| crystal | space group | functional | remark | energy relative to the composition-weighted average of HfTiO₄ and ZrTiO₄ in their I-4m2 forms [meV per atom] |
|---|---|---|---|---|
| HfZrTi₂O₈ (hafnium zirconium titanium oxide) | C222 | PBE | doubtful: the cell and its end members may not have kept one structure | 0.598 |